First-principles data

We ran r2SCAN+D3(BJ) on Cd3Ga3Te2SeI3 [P31m] and found that its theoretical band gap is 1.39 eV.
We ran HSE on La3K3S3Te2Se [Cm] and found that its theoretical band gap is 2.65 eV.
We ran HSE on CaInFeF6 [P312] and found that its theoretical band gap is 3.17 eV.
We ran evGW@r2SCAN on PbSn3Cs4Sb4 [P3m1] ((10-10) plane strained biaxially by -1.6%) and found that its theoretical band gap is 0.33 eV.
When Sb (amorphous) is measured, the band gap is 0.1 eV. We ran v2-sregTM on rhombohedral Sb and found that its theoretical band gap is 0.00 eV.
We ran HISS on RhPt [P-6m2] and found that its theoretical band gap is 0.00 eV.
We ran DFT-LDA on Ba4N2HI [R-3m] ([0001] axis strained uniaxially by +2.25%) and found that its theoretical band gap is 1.13 eV.
When SnGa2Ni2 [P-3m1] ((0001) plane strained biaxially by -4.5%) is calculated with HSE, the theoretical band gap is 0.00 eV.
We ran HSE12 on Zn2AuTi [F-43m] (in the unit cell of TiPdZn2) and found that its theoretical band gap is 0.00 eV.
As measured, unstrained BaO (rocksalt, Fm-3m) has a band gap of 4.0 eV. We ran DD-r2SCANH on rock-salt BaO [Fm-3m] (+1% biaxial strain in the (001) plane) and found that its theoretical band gap is 4.11 eV.
When GaAl2Sc3N6 [P3m1] is calculated with HISS, the theoretical band gap is 4.80 eV.
Experiment gives CdGeP2 (I-42d) a band gap of 1.8 eV (chalcopyrite, 298 K). We ran HSE on chalcopyrite CdGeP2 and found that its theoretical band gap is 1.70 eV.